Simulation summary

## tetragonal STO, V(Ti)-V(O) complex, charge -1, spin 1/2, on the O site with 4 Sr and 2 Ti at a mean 2.49 Å, about C1 symmetry, nucleus: Sr with 11 O at 2.49 to 2.92 Å, 2.49 Å from the atom with the most spin
HSE results
remark: this charge is never the stable one; some of the distortion may be the host's own; the isotropic part lacks core polarization
isotropic ⁸⁷Sr hyperfine coupling constant: 3.27 MHz
dipolar hyperfine coupling constant T of ⁸⁷Sr (A∥ = a_iso + 2T): -0.28 MHz